{"compound": "W3MoS4Se2Te2", "space_group": "P3m1", "system": "neutral Mo vacancy (V_Mo), 48-atom simulation cell", "method": "PBE0", "remark": "doubtful: the moment doesn't fit the electron count, so bands are partly filled on this k-mesh", "cell spin magnetic moment [μB]": 1.5, "largest single-site spin moment (m_max) [μB]": 0.215}
{"compound": "double perovskite Ba2MgMoO6", "system": "substitutional Au on the Mg site (Au_Mg), 1 out of 4", "method": "PBEsol", "remark": "doubtful", "cell spin magnetic moment [μB]": 0.998, "largest single-site spin moment (m_max) [μB]": 0.506}
{"compound": "Sr2AgAuO4", "space_group": "C2/m", "system": "neutral F interstitial, 24-atom cell", "method": "MS0", "remark": "doubtful: the moment doesn't fit the electron count, so bands are partly filled on this k-mesh", "cell spin magnetic moment [μB]": 0.630, "largest single-site spin moment (m_max) [μB]": 0.087}
{"compound": "In5GaAlP7", "space_group": "R3m", "system": "neutral P vacancy (V_P) (site 7 of 7), 42-atom simulation cell", "method": "r²SCAN+D3(BJ)-ATM", "remark": "doubtful: the moment doesn't fit the electron count, so bands are partly filled on this k-mesh", "cell spin magnetic moment [μB]": 0.875, "largest single-site spin moment (m_max) [μB]": 0.096}